Computed values

KNaPdO2 in Imm2, No. 44; HSE; calculated least direct gap 3.45 eV
triclinic FeCoF$_{8}$ in No. 2; r2SCAN+U; energy of formation -1.89 eV/atom
monoclinic AuIO$_{4}$ in No. 15; GGA-PBE; calculated least direct gap 1.11 eV
trigonal PbCa$_{2}$I$_{6}$ in No. 164; r2SCAN+rVV10; density 4.73 g/cm³; energy above competing phases 1 meV/atom; cohesive energy 3.28 eV/atom
YAcCl6 in P-6; r2SCAN+rVV10; density 4.22 g/cm³; energy above competing phases 28 meV/atom; cohesive energy 4.81 eV/atom
LaPdSb in P63mc; r2SCAN+rVV10; energy of formation -1.26 eV/atom
tetragonal AgCsCl$_{3}$ in No. 139, no spin; HSEsol; calculated band gap 0.18 eV
tetragonal HgK$_{2}$O$_{2}$ in No. 139; r²SCAN; density 4.86 g/cm³; energy above competing phases -239 meV/atom; cohesive energy 2.77 eV/atom
NaMgAs in P4/nmm; r²SCAN; density 2.96 g/cm³; energy above competing phases -96 meV/atom; cohesive energy 2.68 eV/atom
ZrPdAuZn in P4/nmm; GGA-PBE; volume 17.4 Å³/atom
tetragonal PtCoK$_{2}$F$_{6}$ in No. 83; r2SCAN+U; net moment 0.00 μB/atom
SiBrF3 in R3m; HSE; energy of formation -2.70 eV/atom
monoclinic HSF in No. 4; r²SCAN; density 2.26 g/cm³; energy above competing phases 419 meV/atom; cohesive energy 2.70 eV/atom
orthorhombic AlNiSc in No. 63; GGA-PBE; density 4.62 g/cm³; energy above competing phases 27 meV/atom; cohesive energy 4.71 eV/atom; states at Fermi level 0.70 per eV per atom
chalcopyrite BeSiAs$_{2}$ in No. 122; HSE; calculated band gap 1.66 eV
hexagonal Pu$_{2}$Ca$_{3}$As$_{3}$ in No. 193; GGA-PBE; largest atomic moment 5.39 μB; magnetisation 0.73 T; size of the spin polarisation at Fermi level 90 %; lead of parallel spins over the best other order 12 meV per magnetic atom